With HSE06 on r²SCAN geometries, we obtain for a Ga atom (bonded to 4 O; 3.88 Å from the defect) at an O vacancy holding one H (charge -1; as H on metal; the missing O was bonded to 3 In and 1 Zn; nearest metals Zn at 1.5 Å, Zn at 1.7 Å, Zn at 1.8 Å, Zn at 2.4 Å and Zn at 3.2 Å) in amorphous InGaZnO4 (remark: such values missed their lab check; a learned potential made the glass; metals trap two of the electrons, and in HSE06 such forms are almost never as stable as charge +1; includes a lasting rearrangement of the glass) a ⁷¹Ga C_Q of -9.7 MHz.

Calculations on rutile TiO2 with 1 Ga for Ti and 1 interstitial Li in 8 formula units (lowest arrangement found, stress-free, space group P-1) with r²SCAN+rVV10 (remark: not checked against measurements) yield an average Ti–ligand bond length of 1.948 angstrom, a min. Ti bond length of 1.827 angstrom, a Ti effective coordination number of 5.7, a maximum titanium offset with respect to its site in the ideal structure of 0.26 angstrom, an average Ga–ligand bond length of 1.990 angstrom and a min. Ga bond length of 1.941 angstrom.

Calculations on gaseous CrI (name: chromium monoiodide) with PBE0-D3(BJ)//ωB97X-D3(BJ) (remark: not checked against measurements; a ground state's spin is unsure; probably a little low, as the bonds to iodine come out too short) yield a VDE (anion) of 1.48 eV.

With optB88-vdW//rev-vdW-DF2, we obtain for CH2CHC(O)CHCCC* on Ir(211) (remark: the same calculation in rev-vdW-DF2 missed its lab check) an E_form (ref. CH4(g), H2O(g), H2(g)) of 7.28 eV.

Calculations on ScRe2 (P63/mmc) (r2SCAN structure) with HSE06 yield a Fermi velocity averaged over the Fermi surface of 5.55 ×10⁵ m/s.

Calculations on F at the coincidence-site interface joining W(001) to TiN(001) (one solute atom per 0.80 nm², with TiN strained -0.2% and -0.2% to fit a 8:9 surface-cell match at 45° rotation) with r2SCAN (remark: this method missed its lab check; an idealized interface, with no sites tried inside the TiN) yield a Rice-Wang strengthening energy per solute atom (positive = strengthening, negative = embrittling), solute remaining on the W surface of -2.04 eV and a W_sep(segregated) − W_sep(clean), solute on the W free surface of -0.41 J/m2.

With r2SCAN, we obtain for antipolar orthorhombic (Pbca) ZrO2 with Ca on 3.12% of the cation sites and compensating vacancies on 1.56% of the O sites (stress-free, one quasi-random Zr31CaO63 cell) (remark: not checked against measurements) a shortest edge length of the pseudo-cubic unit cell of 5.050 angstrom, an intermediate pseudo-cubic cell parameter of 5.120 angstrom and a longest edge of the pseudocubic cell of 5.274 angstrom.

Calculations on V_O near the a-Al2O3/a-InGa3Zn2O8 interface (0.3 Å into the amorphous InGa3Zn2O8 from interface 1, total charge 0, reaction: the O vacancy + H2 → 2 H on its cations) with RPBE (remark: one path at one site in one model; not checked against measurements) yield a ΔE‡ (forward) of 1.35 eV.

With r²SCAN+rVV10, we obtain for wurtzite GaN with Ca on 4.17% of the cation sites and Nb on 2.08% of the cation sites (stress-free, one quasi-random Ga45Ca2NbN48 cell) a mean Bader charge on Ga atoms of 1.66 e, a mean Bader charge on Ca atoms of 1.44 e, a mean Bader charge on Nb atoms of 2.38 e and a mean Bader charge on N atoms of -1.67 e.

With RPBE, we obtain for a Si DB with three O nearest neighbours near the interface of SiO2/4H-SiC, polar faces (4.6 Å into the amorphous SiO2 from interface 1, the Si face, (0001), of 4H-SiC against SiO2, total charge 0, reaction: Si• + H2O → Si-OH + H) (remark: one path at one site in one model; a higher saddle may be missing; more than one step, with one saddle converged; not checked against measurements) a ΔE‡ (forward) of 0.38 eV and an energy of the transition state relative to the final state of 0.59 eV.

Calculations on the gas-phase electron–MoOF3 collision process yielding the MoF3⁺ fragment ion, a neutral O atom and 2 free electrons with ωB97M-V//ωB97X-D3(BJ) (remark: not checked against measurements) yield a thermochemical reaction threshold ΔE(0 K) of 15.34 eV.

With RPBE + Boltzmann transport, we obtain for β-lithium aluminide (Fd-3m, cubic) (remark: the same calculation in r2SCAN missed its lab check) a λ_mfp at 295 K, from ρλ/ρ_e-ph of 9.06 nm and an electronic mean free path at 295 K, weighted by contribution to the current of 11.5 nm.

With r²SCAN+rVV10//rev-vdW-DF2, we obtain for layer of F adatoms on the (110) surface of CoSi2 with mixed Co-Si termination (A = 1.21 nm²) (remark: not checked against measurements; lies above a mixture of thinner and denser layers in rev-vdW-DF2) an E_form per adsorbate (mean, 4.9 nm⁻², F2(g) reference) of -4.03 eV.

With binary-encounter-Bethe (BEB) theory on Hartree-Fock orbitals with an ωB97M-V threshold, we obtain for gaseous GeCl2(NEtMe) (name: dichloro(ethylmethylamido)germanium) (remark: not checked against measurements; its ionization threshold is unsure) a total electron-impact ionization cross section Q_ion(70 eV) of 19.0 Å², a total electron-impact ionization cross section Q_ion(100 eV) of 18.4 Å², a total electron-impact ionization cross section Q_ion(200 eV) of 14.4 Å², a total electron-impact ionization cross section Q_ion(500 eV) of 8.35 Å² and a total electron-impact ionization cross section Q_ion(1000 eV) of 5.03 Å².

Calculations on CHNCHC adsorbed on Co/Si-terminated CoSi(100) with RPBE//rev-vdW-DF2 (remark: the same calculation in rev-vdW-DF2 missed its lab check) yield an E_form (ref. CH4(g), NH3(g), H2(g)) of 5.94 eV.

Calculations on the reaction SiH2Cl2* → SiHCl2* + H* on Si-terminated NiSi2(111) with r²SCAN+rVV10//rev-vdW-DF2 (remark: the same calculation in rev-vdW-DF2 missed its lab check) yield a reaction barrier measured from the adsorbed reactant of 0.56 eV and a transition-state energy relative to the gas-phase reactant of 0.19 eV.

Calculations on the Σ17 (410)[001] symmetric tilt grain boundary in L12 Al3Sc with LAK + Landauer transport (remark: the same calculation in r2SCAN missed its lab check on pure metals' clean boundaries) yield an ASR (area-specific resistance) of 1.89 fΩ m², a mean electron reflectivity of 52.2 % and a conductance per area from the Landauer formula of 0.2764 ×10¹⁵ S/m².

Calculations on B at the coincidence interface of Ru(0001) with Ti-terminated TiN(111) (one solute atom per 1.01 nm², matched at 16:13 surface cells, rotated by 13.9°, TiN strained by 0.3% and 0.3%) with RPBE (remark: the same calculation in r2SCAN missed its lab check; an idealized interface, with no sites tried inside the TiN; the conductor would break within itself first) yield a Rice-Wang strengthening energy per solute atom (positive = strengthening, negative = embrittling), solute remaining on the Ru surface of 0.03 eV.

With ωB97M-V//r²SCAN+rVV10, we obtain for H2S adsorbate on bixbyite In2O3(111) bearing 3.4 bridging F per nm² from fluorination (coverage 0.56 per nm², reacted: split into SH (on In) and H (on O), 1 S-H bond opened) (remark: not checked against measurements; other products may be lower) an adsorption energy of the reacted state relative to the gas-phase molecule (negative if exothermic) of -1.07 eV.

With r²SCAN with HSE06 band edges, we obtain for Ge on Hf's site in HfSiO4 (I41/amd) (remark: the host's gap may be too narrow) a (0/2-) transition level above the valence band of 3.88 eV and a (0/2-) transition level below the conduction band of 3.36 eV.

With PBE0-D3(BJ)//ωB97X-D3(BJ), we obtain for the gas-phase oxidative addition Rh(EtCp) + H2 → RhH2(EtCp) (remark: the same calculation in ωB97M-V missed its lab check on transition metals' reaction enthalpies) an enthalpy of reaction at 298 K of -123.9 kJ mol⁻¹.

Calculations on Cu in solid solution in W2C (ditungsten carbide) (P-31m, trigonal) (rich conditions defined by equilibrium with the elemental solids or by vacancy formation energies falling to zero, other intermetallic or compound phases disregarded) with PBEsol on r²SCAN geometries (remark: not checked against measurements) yield an activation energy for interstitial diffusion at equilibrium under W-rich conditions, referenced to the most stable site of 3.94 eV and an activation energy for interstitial diffusion at equilibrium under C-rich conditions, referenced to the most stable site of 4.05 eV.

Calculations on an O atom (of a hydroxyl; neighbours In at 2.10 Å (which has 4 O), In at 2.26 Å (6 O); H at 0.979 Å; 0.98 Å from the defect) at interstitial H (charge +1; as a hydroxyl; nearest metals Zn at 2.5 Å, Zn at 2.6 Å, In at 2.6 Å, In at 2.6 Å and In at 2.8 Å) in amorphous mixed oxide of indium, gallium and zinc in the atomic proportions 5:1:6 (broadened by 1 eV, energy scale aligned to the experimental peak of ZnO) with LAK with a full core hole on r²SCAN geometries (remark: such values missed their lab check; a learned potential made the glass) yield an E_onset (O K-edge, σ = 0.25 Mb) of 532.94 eV, an intensity-weighted mean energy of the O K-edge absorption (528–548 eV) of 539.06 eV, an O K-edge XANES peak energy (peak 1 of 2) of 537.2 eV and an energy of the 2nd of 2 peaks in the O K-edge XANES of 543.2 eV.

With r²SCAN-D4/SMD//B3LYP-D4 with 12 explicit outer waters, we obtain for the aqueous equilibrium [MoOCl(OH)3(H2O)]⁻ ⇌ [MoO2Cl(OH)2]²⁻ + H2O + H⁺ (remark: the same calculation in ωB97M-V/SMD missed its lab check; the method's mean absolute error on like measurements is 2.6 log units) an ionisation constant pKa at 25 °C of 8.8.